r²SCAN gives MgCd2S3 (magnesium cadmium sulfide) [Imm2] a heat of formation of -1.08 eV/atom.
PBE gives a neutral carbon vacancy defect (Vac_C) (site 4 of 5) in ordered Sn0.2Si0.8C [R3m] (periodic cell with 30 atoms) an average outward relaxation of the first-neighbor shell around the defect of -0.098 Å and a maximum host-atom displacement of 0.162 Å.
rev-vdW-DF2 gives a free-standing 2D crystal of Ge2Si [I4/mmm] (layer count 2) a cleavage energy of 0.79 J/m².
PET-OMat-S+D3(BJ) (machine-learned potential) predicts that LaLuN2 (lanthanum lutetium nitride) [P4/mmm] has a volume per atom of 15.8 A^3/atom.
PBEsol gives a zinc-on-copper substitution (Zn_Cu) (site 1 of 2) in Cu4InGa3O8 (copper indium gallium oxide) [P2/m] (site fraction 1/8) a substitution energy E_sub of 0.15 eV.
r²SCAN gives a (110) slab of RhSb3 (rhodium triantimonide) [Im-3] (3.3 Å thin film) a surface energy σ of 0.92 J/m².
PBE gives a (11-20) slab of Si2CGe [R3m] (5.3 Å thin film) an average nearest-neighbor distance of 2.011 Å, a slab thickness d between the centres of the outermost atoms of 4.566 Å and a shortest interatomic distance of 1.809 Å.
PET-OMat-S (machine-learned potential) predicts that Cd substituting for Al in GaAlSb2 [R3m] (1 in 7) has a substitution energy E_sub of 0.50 eV.
SevenNet-l3i5 (machine-learned potential) gives a neutral nitrogen vacancy defect (Vac_N) (site 1 of 5) in ScIn3AlN5 (scandium indium aluminum nitride) [R3m] (supercell size: 30 atoms, reference: pure elements) a defect formation enthalpy ΔHf of 3.98 eV.
optB86b-vdW gives the (10-10) surface of NiCu2Al3 [P-3m1] (3.6 Å film) a work function of 4.26 eV.
r²SCAN gives a neutral aluminum vacancy defect (Vac_Al) (site 5 of 5) in Ti2NbAl9 intermetallic [C2/m] (supercell size: 36 atoms, reference: pure elements) a defect formation enthalpy ΔHf of 2.83 eV.
r²SCAN gives a (100) slab of CoNiSi2 (cobalt nickel silicide) [P21] (8.8 Å thin film) a work function of 5.06 eV.
MACE-MPA-0 (machine-learned potential) predicts that ThFe2CSi [Cmcm] has a G_Hill of 63.10 GPa, an E_VRH of 166.1 GPa, a ν_VRH of 0.316, a longitudinal sound velocity vl (polycrystalline) of 5.099 km s⁻¹, a polycrystalline shear wave velocity of 2.643 km s⁻¹ and a ΘD (elastic) of 364.5 K.
WC predicts that a calcium-on-yttrium substitution (Ca_Y) in YAlO3 (yttrium monoaluminate) [R32] (site fraction 1/8) has a net spin magnetisation per cell of 0.999 μB and a largest local magnetic moment (spin contribution) of 0.064 μB.
PW91 predicts that a (11-20) slab of Mg2Zn3S3Se2 [R3m] (7.9 Å thin film) has a VBM depth below vacuum of 6.07 eV.
PBEsol gives a (11-20) slab of CsVBr3 (cesium vanadium bromide) [P63/mmc] (14.9 Å thin film) (remark: not the ground state) a largest local magnetic moment (spin contribution) of 2.444 μB.
PBEsol gives a lithium-on-nickel substitution (Li_Ni) in rutile-type nickelous fluoride (site fraction 1/8) (remark: not the ground state) a unit cell dimension a of 4.591 Å, a c of 3.048 Å, a doped-site bond distance d_avg, averaged over the 6 nearest neighbours of 2.003 Å and an atomic volume change ΔΩ/Ω0 of -2.013 %.
WC gives a (10-10) slab of WVN2 (tungsten vanadium nitride) [P-3m1] (4.9 Å thin film) a work function of 4.60 eV.
PBE+D3 gives the (10-10) surface of SiAl2 [P-3m1] (7.4 Å film) a work function of 4.28 eV.
PBE predicts that B20 NiSi [P213] has an electronic DOS g(EF) of 0.314 states/eV per atom.
PBE gives a (100) slab of tetragonal tungsten silicide (4.8 Å thin film) a surface energy σ of 2.64 J/m².
r²SCAN gives a germanium-on-arsenic substitution (Ge_As) in Ag3AsS4 (silver tetrathioarsenate) [P-43m] (site fraction 1/4) a unit cell dimension a of 5.657 Å, a doped-site bond distance d_avg, averaged over the 4 nearest neighbours of 2.231 Å and an atomic volume change ΔΩ/Ω0 of -0.408 %.
r²SCAN gives CsRbTl2Cl6 (cesium rubidium thallium chloride) [F-43m] a mh* (harmonic average over directions) of 0.609 m_e.
rev-vdW-DF2 gives an antimony-on-tellurium substitution (Sb_Te) in 2H-molybdenum(IV) telluride [P63/mmc] (site fraction 1/16) a substitution energy E_sub of 1.03 eV.
RPBE gives a (0001) slab of α-quartz germanium(IV) oxide [P3221] (9.6 Å thin film) a surface energy σ of 0.45 J/m².
PBEsol gives a (100) slab of Pd2GaSb (palladium gallium antimonide) [Pmn21] (7.5 Å thin film) a work function of 4.63 eV.
PBEsol predicts that a neutral copper vacancy defect (Vac_Cu) in delafossite LaCuO2 (periodic cell with 32 atoms) has a net spin magnetisation per cell of 0.999 μB and a largest local magnetic moment (spin contribution) of 0.132 μB.
WC gives a (100) thin film of HfO2 (hafnium(IV) oxide) (around 12 angstroms thick, outermost oxygen swapped out for sulfur) an E_vac − E_CBM of 5.18 eV.
LAK predicts that a free-standing 2D crystal of PbSe (lead monoselenide) (remark: doubtful) has a VBM depth below vacuum of 6.72 eV.
PBEsol gives a neutral indium-on-copper antisite defect (In_Cu) in AgCuIn4 intermetallic [I422] (periodic cell with 24 atoms) an average outward relaxation of the first-neighbor shell around the defect of 0.127 Å and a maximum host-atom displacement of 0.143 Å.
PBEsol gives an arsenic-on-selenium substitution (As_Se) (site 3 of 3) in a sheet of In2Ga2Se3Te (dopant: As, 16.7%) an out-of-plane distance between the outermost atoms of 5.274 Å.
r²SCAN gives the (110) surface of rock-salt LaAs [Fm-3m] (11.0 Å film) a surface energy σ of 1.24 J/m².